First-principles data

r2SCAN+D3(BJ)-ATM predicts that Cs2SnI6 (Fm-3m) has a computed minimum direct band gap of 0.228 eV.
r2SCAN+D3(BJ) gives BiSb3Se3Te3 (Pm, no. 6) a computed minimum direct band gap of 0.297 eV.